DFT results

| crystal | symmetry | method | result |
|---|---|---|---|
| C6H7ClN2O2 | P-1, No. 2 | r²SCAN+rVV10 | elastic constant C45 -3.0 GPa; elastic constant C46 1.3 GPa; elastic constant C56 -1.5 GPa |
| Ag2HgGeTeS3 | Cm | r²SCAN+rVV10 | elastic constant C44 20.6 GPa; elastic constant C55 17.0 GPa; elastic constant C66 8.1 GPa; elastic constant C15 0.6 GPa; elastic constant C25 2.3 GPa; elastic constant C35 0.9 GPa |
| Na5AmO6 | C2/m | r2SCAN | elastic constant C11 115 GPa; elastic constant C12 37.2 GPa; elastic constant C13 29.7 GPa; elastic constant C22 124 GPa; elastic constant C23 25.2 GPa; elastic constant C33 125 GPa |
| V8CN2 | C2/m, No. 12 | r2SCAN | elastic constant C44 85.9 GPa; elastic constant C55 111 GPa; elastic constant C66 96.4 GPa; elastic constant C15 -20.2 GPa; elastic constant C25 18.8 GPa; elastic constant C35 -11.2 GPa |
| BaIrPd2In4 | R-3m | r2SCAN | elastic constant C11 144 GPa; elastic constant C12 63.5 GPa; elastic constant C13 38.3 GPa; elastic constant C33 83.1 GPa; elastic constant C44 31.3 GPa; elastic constant C14 -20.8 GPa |
| SrPd2As2 | I4/mmm, No. 139 | r2SCAN | elastic constant C11 152 GPa; elastic constant C12 43.4 GPa; elastic constant C13 70.7 GPa; elastic constant C33 137 GPa; elastic constant C44 43.2 GPa; elastic constant C66 23.8 GPa |
| Eu2Si | Pnma, No. 62 | r2SCAN | elastic constant C11 30.9 GPa; elastic constant C12 29.3 GPa; elastic constant C13 25.7 GPa; elastic constant C22 55.0 GPa; elastic constant C23 29.7 GPa; elastic constant C33 68.2 GPa |
| GeTe2O6 | C2/c, No. 15 | r2SCAN | elastic constant C11 63.3 GPa; elastic constant C12 24.8 GPa; elastic constant C13 17.4 GPa; elastic constant C22 15.9 GPa; elastic constant C23 -1.7 GPa; elastic constant C33 35.5 GPa |
| Pd3AuBi6Sb2 | R-3 | r²SCAN+rVV10 | elastic constant C15 0.1 GPa |
| La6Si7Br3 | Pmmn, No. 59 | r2SCAN | elastic constant C44 31.6 GPa; elastic constant C55 32.5 GPa; elastic constant C66 48.2 GPa |
| CaGaAs | Cmcm | r2SCAN | elastic constant C44 44.9 GPa; elastic constant C55 42.4 GPa; elastic constant C66 38.9 GPa |
| YbHgSn | P63mc | r2SCAN | elastic constant C11 94.0 GPa; elastic constant C12 62.1 GPa; elastic constant C13 29.9 GPa; elastic constant C33 72.7 GPa; elastic constant C44 37.0 GPa |
| K2Mo3O10 | C2/c, No. 15 | r2SCAN | elastic constant C46 -2.3 GPa |
| Mg2Ag3Au2 | C2/m, No. 12 | r2SCAN | elastic constant C46 7.0 GPa |
| CoRh2TeO8 | Cmmm, No. 65 | r²SCAN+U | elastic constant C44 83.7 GPa; elastic constant C55 110 GPa; elastic constant C66 23.3 GPa |
| Na4CrSbO6 | C2, No. 5 | r²SCAN+U | elastic constant C11 241 GPa; elastic constant C12 68.4 GPa; elastic constant C13 36.7 GPa; elastic constant C22 242 GPa; elastic constant C23 35.9 GPa; elastic constant C33 180 GPa |
| CH5NTeZn | Pbca, No. 61 | r²SCAN+rVV10 | elastic constant C44 3.1 GPa; elastic constant C55 10.2 GPa; elastic constant C66 5.1 GPa |
| K3Cu8Te2S4 | C2/m, No. 12 | r2SCAN | elastic constant C46 1.5 GPa |
| Pd8Pt2Te | C2/m, No. 12 | r2SCAN | elastic constant C46 -9.3 GPa |
| Mn2CrO4 | C2/c | r²SCAN+U | elastic constant C11 215 GPa; elastic constant C12 155 GPa; elastic constant C13 133 GPa; elastic constant C22 230 GPa; elastic constant C23 147 GPa; elastic constant C33 229 GPa |
| Y6PtS5 | C2/m, No. 12 | r2SCAN | elastic constant C11 151 GPa; elastic constant C12 43.2 GPa; elastic constant C13 59.2 GPa; elastic constant C22 152 GPa; elastic constant C23 59.6 GPa; elastic constant C33 136 GPa |
| VCrC | P21/c | r2SCAN | elastic constant C44 138 GPa; elastic constant C55 164 GPa; elastic constant C66 142 GPa; elastic constant C15 13.1 GPa; elastic constant C25 14.8 GPa; elastic constant C35 20.7 GPa |
| AgTeSe3 | C2/m | r²SCAN+rVV10 | elastic constant C11 43.2 GPa; elastic constant C12 15.4 GPa; elastic constant C13 28.0 GPa; elastic constant C22 63.4 GPa; elastic constant C23 19.5 GPa; elastic constant C33 66.4 GPa |
| Y2Zr3Si4 | P21/c, No. 14 | r2SCAN | elastic constant C46 -5.9 GPa |
| Mg6MnSe8 | Fm-3m | r2SCAN | elastic constant C11 112 GPa; elastic constant C12 31.3 GPa; elastic constant C44 37.4 GPa |
| BaSrAuBi | F-43m, No. 216 | r²SCAN+rVV10 | elastic constant C11 74.8 GPa; elastic constant C12 19.1 GPa; elastic constant C44 13.8 GPa |
| K2AgAs | Cmcm | r²SCAN+rVV10 | elastic constant C11 50.3 GPa; elastic constant C12 11.0 GPa; elastic constant C13 7.8 GPa; elastic constant C22 49.4 GPa; elastic constant C23 23.3 GPa; elastic constant C33 44.2 GPa |
| ScHf5P6 | C2/m | r2SCAN | elastic constant C11 250 GPa; elastic constant C12 73.2 GPa; elastic constant C13 105 GPa; elastic constant C22 252 GPa; elastic constant C23 105 GPa; elastic constant C33 219 GPa |
| HfZrCo2 | Fm-3m, No. 225 | r2SCAN | elastic constant C11 249 GPa; elastic constant C12 88.6 GPa; elastic constant C44 73.0 GPa |
| V3W4Mo4 | C2/m, No. 12 | r2SCAN | elastic constant C46 -25.9 GPa |
| half-Heusler TaCoSn | - | r2SCAN | elastic constant C11 335 GPa; elastic constant C12 102 GPa; elastic constant C44 83.6 GPa |
| Ba5Ga6H2 | P-3c1 | r2SCAN | elastic constant C11 59.5 GPa; elastic constant C12 26.2 GPa; elastic constant C13 13.1 GPa; elastic constant C33 52.9 GPa; elastic constant C44 13.4 GPa; elastic constant C14 -1.3 GPa |